Computed values

At the r2SCAN on HSE06 geometries level, the (Sc_Al + S_N) complex in wurtzite AlN (charge 0, spin 1/2, about Cs symmetry, nucleus: Sc with 4 N at 2.05 to 2.46 Å and 1 S at 2.39 Å, part of the defect and with the most spin) (remark: not checked against measurements) shows a quadrupole coupling eQVzz/h of ⁴⁵Sc of -21.7 MHz.

According to rev-vdW-DF2, the reaction BH2OC(CH3)(CHC(CH3)(O))* → acac* + BH2* on Rh(100) (acac: acetylacetonate) (remark: this method missed its lab check; further bonds break past the saddle) has an energy of the transition state relative to the gas-phase reactant of -1.38 eV.

At the ωB97M-V/SMD//B3LYP-D4 level, OH⁻-mediated Si-Si bond rupture of Si(NH2)3-SiH3 in aqueous solution, a cluster model of SRN (silicon-rich nitride) (3 further explicit waters, etchant at 1 mol/L, associative path) (remark: this method missed its lab check) shows a Gibbs energy of the product complex relative to the separated reactants (25 °C) of -101.1 kJ/mol.

According to r2SCAN on HSE06 geometries, the (V_N + C_B) complex in BN (No. 216) (charge +1, spin 1/2, about C3v symmetry, nucleus: N with 4 B at 1.52 to 1.57 Å, 4.09 Å from the atom with the most spin, mean of 3 alike) has a quadrupole coupling eQVzz/h of ¹⁴N of 0.28 MHz and a net spin on the atom (in its Voronoi cell) of 0.015 electrons.

According to LC-ωPBE-D3(BJ)/SMD//B3LYP-D4, aqueous-phase Si–O bond scission in the SiO2 cluster model Si(OSiH3)(OH)F-OSiH3 by HF in the presence of HCl (3 further explicit waters, etchant at 1 mol/L, its parts already together, associative path) (remark: this method missed its lab check) has a Gibbs energy barrier at 25 °C (largest rise from the reactants or any minimum reached first) of 56.4 kJ/mol and a log10 of the Eyring rate per bond in s⁻¹ (25 °C, 1 mol/L of preassociated etchant) of 2.9.

At the DFT (PBEsol) level, the band of the bend of OH bonded to Si (mixed with the Si-O stretch of OH bonded to Si; the higher in wavenumber of 2 such; one mode per cell) at the reacting site before the step O-H* + O-HfBr3* → (O)2HfBr2* + HBr (earlier: HfBr4 binds at O-H and loses Br as HBr) on a-SiO2 (4.1 OH/nm²) (1.5 nm² cell) (remark: not checked against measurements; one small patch, and a learned potential made the glass; rough, from few k-points) shows an infrared intensity (per cell, summed over both in-plane directions) of 190 km/mol.

According to DFT (r2SCAN), an O vacancy with added H near the interface of amorphous La2O3 on amorphous SiO2 (2.4 Å into the amorphous La2O3 from interface 1) (remark: one site in one model; shallow levels aren't counted; the passivant doesn't stay bonded at the defect; includes a wider rearrangement of the stack; its depth differs with its charge) has a stable charge with the Fermi level at the VBM of amorphous La2O3 of 3 e and a stable charge with the Fermi level at the CBM of amorphous La2O3 of -1 e.

At the CCSD(T)//ωB97X-D3(BJ) level, the gas-phase protolysis W(OH)3Br2 + H2O → W(OH)4Br + HBr (remark: the same calculation in ωB97M-V missed its lab check on transition metals' reaction enthalpies; strong spin-orbit coupling is left out) shows a reaction enthalpy at 298 K of 15.3 kJ/mol.

At the rev-vdW-DF2//r2SCAN+rVV10 level, the removal of one surface atom as H2O(g) on initially bare rutile SnO2(110), after adsorbing 2.3 HF per nm² (1.29 nm² cell) (remark: not checked against measurements; an upper bound; sensitive to the slab's thickness) shows a removal energy (at the easiest site found, with any ligands taken from the surface) of 3.46 eV.

At the hybrid DFT (HSE06) level, the (S_Si + S_Si) complex in diamond cubic Si (in its lowest form at each charge) shows a transition level above the valence band top at a hydrostatic volume change of -1.5% (+1/0) of 1.014 eV, a transition level above the valence band top at a hydrostatic volume change of +1.5% (+1/0) of 1.048 eV, a transition level above the valence band top at -2% biaxial strain in the (001) plane in the most favourable orientation (+1/0) of 0.856 eV, a transition level above the valence band top at -1% strain under uniaxial stress along [110] in the most favourable orientation (+1/0) of 0.958 eV and a transition level above the valence band top at +1% strain under uniaxial stress along [110] in the most favourable orientation (+1/0) of 1.019 eV.

At the PBEsol ΔSCF on HSE06 geometries level, an added F atom (bonded to 3 Hf at 2.20 to 2.31 Å; 2.1 Å into the amorphous HfO2 from the interface) at an O vacancy with added 2 F (charge +2; 1.5 Å into the amorphous HfO2 from the interface) in a stack of all-amorphous HfO2-on-InGa3Zn2O8 stack (remark: atoms' shifts narrowly missed their lab check; one small model of the interface; includes a wider rearrangement of the stack) shows a core-level F 1s binding energy (on a scale that puts the mean O 1s line of the amorphous HfO2 at 531 eV, calibrated to one measured line of each element) of 686.48 eV.

At the r2SCAN-D4//ωB97X-D3(BJ) level, the gas-phase dissociative ionization e⁻ + Sb(OH)(OiPr)2 → Sb(OiPr)2⁺ + OH + 2 e⁻ (remark: not checked against measurements) shows a thermochemical threshold energy at 0 K of 10.37 eV.